Calculations on As substituting for Ga at an intrinsic stacking fault (ISF) on (111) in cubic gallium(III) phosphide (F-43m, #216) (net charge 0, measured from its energy on the bulk site) with HSE06 on r²SCAN geometries (VASP) (remark: not checked against measurements) yield a relative energy of the site with local hexagonal stacking 0.4 Å from the fault midplane on the cation-face side of -0.183 eV and a relative energy of the site in a hexagonally stacked layer 2.8 Å from the fault centre towards the anion-terminated face of -0.041 eV.

Calculations on Tl_Ga at the (110) APB in cubic gallium(III) antimonide (F-43m, #216) (net charge 0, measured from its energy on the bulk site) with r²SCAN (VASP) (remark: not checked against measurements) yield a site energy ΔE with a coordination shell of 1 Ga and 3 Sb, 1.0 Å from the central plane of the planar defect of -0.072 eV, a site energy at 3.3 Å from the fault center with 4 Sb neighbors of -0.011 eV and a site energy at 5.4 Å from the fault center with 4 Sb neighbors of 0.005 eV.

Calculations on B on C's site at the double Shockley stacking fault (6,2) on (0001) in SiC (P63mc) (4H polytype, Zhdanov numbers counted towards the Si face, charge -1, relative to its cubic site in the bulk on the polar fault's lower-energy side) with PBEsol on rescaled r²SCAN geometries (VASP) (remark: not checked against measurements; uncertain by about 0.01 eV from the potential step across the fault) yield an E_seg (cubic stacking, 0.9 Å from the fault midplane toward the cation face) of 0.172 eV, a segregation energy E_seg (negative if favorable) in locally cubic stacking, 1.6 Å from the fault center on the anion-face side of 0.236 eV and an E_seg (cubic stacking, 3.5 Å from the fault midplane toward the cation face) of 0.109 eV.

With PBEsol on rescaled r²SCAN geometries (VASP), we obtain for Se_As at the (110) APB in cubic gallium(III) arsenide (F-43m, #216) (after in-plane sliding from the ideal configuration, defect charge +1, with respect to the same defect in the bulk) (remark: not checked against measurements) a site energy ΔE with a coordination shell of 1 As and 3 Ga, 1.1 Å from the central plane of the planar defect of 0.350 eV and a site energy at 3.0 Å from the fault center with 4 Ga neighbors of -0.042 eV.

With r²SCAN (VASP), we obtain for the C-on-Ge substitutional defect at the (0001)-plane I3 (T2) SF in hexagonal germanium (P6_3/mmc, #194) (net charge 0, measured from its energy on the bulk site) (remark: not checked against measurements) a site energy at 1.2 Å from the fault center (hexagonal stacking) of 0.002 eV, a site energy ΔE in a cubic (ABC) stacking environment, 2.1 Å from the central plane of the planar defect of -0.040 eV, a site energy ΔE in a cubic (ABC) stacking environment, 4.5 Å from the central plane of the planar defect of -0.044 eV, a site energy at 5.3 Å from the fault center (hexagonal stacking) of 0.009 eV and a site energy at 11.1 Å from the fault center (hexagonal stacking) of 0.002 eV.

Calculations on Tl substituting for In at an intrinsic stacking fault (ISF) on (111) in cubic indium(III) phosphide (F-43m, #216) (net charge 0, measured from its energy on the bulk site) with PBEsol on rescaled r²SCAN geometries (VASP) (remark: not checked against measurements) yield a relative energy of the site with local hexagonal stacking 0.4 Å from the fault midplane on the cation-face side of 0.010 eV and a relative energy of the site in a hexagonally stacked layer 3.0 Å from the fault centre towards the anion-terminated face of 0.001 eV.

Calculations on Ge substituting for P at an intrinsic stacking fault (ISF) on (111) in cubic aluminium phosphide (F-43m, #216) (net charge -1, measured from its energy in the bulk on whichever side of the polar fault is lower in energy) with HSE06 on r²SCAN geometries (VASP) (remark: not checked against measurements; uncertain by about 0.005 eV from the potential step across the fault) yield a relative energy of the site in a hexagonally stacked layer 0.4 Å from the fault centre towards the anion-terminated face of 0.009 eV, a relative energy of the site with local hexagonal stacking 2.8 Å from the fault midplane on the cation-face side of 0.048 eV and a segregation energy E_seg (negative if favorable) in locally cubic stacking, 3.6 Å from the fault center on the anion-face side of -0.011 eV.

Calculations on Se substituting for Ru at an intrinsic stacking fault (ISF) on (111) in cubic ruthenium metal (Fm-3m, #225) (bulk site taken as the zero of energy) with RPBE on rescaled r²SCAN geometries (VASP) (remark: not checked against measurements; the reference site may not be converged) yield a site energy at 1.1 Å from the fault center (hexagonal stacking) of 0.615 eV, a site energy ΔE in a cubic (ABC) stacking environment, 3.2 Å from the central plane of the planar defect of 0.214 eV and a site energy ΔE in a cubic (ABC) stacking environment, 5.4 Å from the central plane of the planar defect of -0.016 eV.

With RPBE on rescaled r²SCAN geometries (VASP), we obtain for W substituting for Sc at the (111) coherent twin boundary in cubic scandium trialuminide (Pm-3m, #221) (reflection twin, referenced to its site in the bulk) (remark: not checked against measurements; the reference site may not be converged) a site energy at 0.0 Å from the fault center with 12 Al neighbors of 0.025 eV and a site energy at 2.3 Å from the fault center with 12 Al neighbors of -0.101 eV.

Calculations on Te on Si's site at the extrinsic stacking fault on (111) in Si (Fd-3m) (charge 0, relative to its site in the bulk) with HSE06 on r²SCAN geometries (VASP) (remark: not checked against measurements) yield a site energy ΔE in a cubic (ABC) stacking environment, 1.2 Å from the central plane of the planar defect of -0.069 eV, a site energy at 2.0 Å from the fault center (hexagonal stacking) of 0.051 eV and a site energy ΔE in a cubic (ABC) stacking environment, 5.1 Å from the central plane of the planar defect of -0.109 eV.

Calculations on N substituting for Sb at an intrinsic stacking fault (ISF) on (111) in cubic aluminium antimonide (F-43m, #216) (net charge 0, measured from its energy on the bulk site) with PBEsol on rescaled r²SCAN geometries (VASP) (remark: not checked against measurements) yield a relative energy of the site in a hexagonally stacked layer 0.5 Å from the fault centre towards the anion-terminated face of -0.005 eV, a relative energy of the site with local hexagonal stacking 3.1 Å from the fault midplane on the cation-face side of -0.001 eV and a segregation energy E_seg (negative if favorable) in locally cubic stacking, 4.0 Å from the fault center on the anion-face side of 0.008 eV.

With RPBE on rescaled PBEsol geometries, we obtain for the Ru impurity on the (100) surface of cubic copper (Fm-3m, #225) ((9 -1 1) vicinal without reconstruction, 11.4 Å wide terraces separated by steps running along [011], Ru–Ru spacing 7.6 Å parallel to the steps, with respect to Ru replacing an outermost-layer Cu atom midway between steps) (remark: not checked against measurements; relaxed with another moment than this method's) a site energy E_site of an impurity substituting for a host Cu atom in the step-edge row of 0.10 eV, a site energy of the solute embedded in the lower terrace in place of a top-layer copper atom at the step foot of -0.40 eV, an E_site (solute adatom attached to the step, μ_Cu = E_bulk per atom) of 0.63 eV and a terrace adatom site energy E_site (bulk reference for the extra host Cu atom) of 1.15 eV.

With HSE06 on r²SCAN geometries (VASP), we obtain for C substituting for In at an intrinsic stacking fault (ISF) on (111) in cubic indium(III) arsenide (F-43m, #216) (net charge +1, measured from its energy in the bulk on whichever side of the polar fault is lower in energy) (remark: not checked against measurements; uncertain by about 0.005 eV from the potential step across the fault) a relative energy of the site with local hexagonal stacking 0.4 Å from the fault midplane on the cation-face side of 0.010 eV, a relative energy of the site in a hexagonally stacked layer 3.1 Å from the fault centre towards the anion-terminated face of 0.076 eV and an E_seg (cubic stacking, 4.0 Å from the fault midplane toward the cation face) of -0.029 eV.

Calculations on Mo substituting for Al at an intrinsic stacking fault (ISF) on (111) in cubic aluminium (Fm-3m, #225) (bulk site taken as the zero of energy) with PBEsol on rescaled r²SCAN geometries (VASP) (remark: not checked against measurements; the reference site may not be converged) yield a site energy at 1.2 Å from the fault center (hexagonal stacking) of 0.026 eV, a site energy ΔE in a cubic (ABC) stacking environment, 3.5 Å from the central plane of the planar defect of 0.103 eV and a site energy ΔE in a cubic (ABC) stacking environment, 5.8 Å from the central plane of the planar defect of -0.070 eV.

Calculations on Sn substituting for In at an intrinsic stacking fault (ISF) on (111) in cubic indium(III) antimonide (F-43m, #216) (net charge +1, measured from its energy in the bulk on whichever side of the polar fault is lower in energy) with HSE06 on r²SCAN geometries (VASP) (remark: not checked against measurements; uncertain by about 0.005 eV from the potential step across the fault) yield a relative energy of the site with local hexagonal stacking 0.5 Å from the fault midplane on the cation-face side of -0.002 eV and a relative energy of the site in a hexagonally stacked layer 3.3 Å from the fault centre towards the anion-terminated face of 0.009 eV.

With r²SCAN (VASP), we obtain for Mg substituting for Ag at an intrinsic stacking fault (ISF) on (111) in cubic elemental silver (Fm-3m, #225) (bulk site taken as the zero of energy) (remark: not checked against measurements) a site energy at 1.2 Å from the fault center (hexagonal stacking) of -0.011 eV, a site energy ΔE in a cubic (ABC) stacking environment, 3.6 Å from the central plane of the planar defect of 0.000 eV, a site energy ΔE in a cubic (ABC) stacking environment, 5.9 Å from the central plane of the planar defect of 0.002 eV and a site energy ΔE in a cubic (ABC) stacking environment, 10.7 Å from the central plane of the planar defect of 0.001 eV.

Calculations on Te substituting for P at the (111) coherent twin boundary in cubic boron monophosphide (F-43m, #216) (rotation-type twin, net charge +1, vs. the equivalent bulk site on whichever side of the polar fault is lower in energy) with HSE06 on r²SCAN geometries (VASP) (remark: not checked against measurements; uncertain by about 0.005 eV from the potential step across the fault) yield a relative energy of the site with local hexagonal stacking 1.0 Å from the fault midplane on the cation-face side of -0.052 eV and a segregation energy E_seg (negative if favorable) in locally cubic stacking, 1.6 Å from the fault center on the anion-face side of -0.007 eV.